triclinic AlPS2Se2 in P1 / DFT-r2SCAN / transverse speed of sound in a polycrystal 2.285 km/s / elastic Debye temperature 258.1 K
In2Ti2O7 in C2/m / vdW-DF / transverse speed of sound in a polycrystal 2.922 km/s / elastic Debye temperature 399.8 K
tetragonal SrMoFeP2 in I-4m2 / DFT-HSE06 / transverse speed of sound in a polycrystal 2.684 km/s / elastic Debye temperature 336.2 K
orthorhombic YGa in Cmcm / DFT-PBEsol / transverse speed of sound in a polycrystal 2.828 km/s / elastic Debye temperature 327.8 K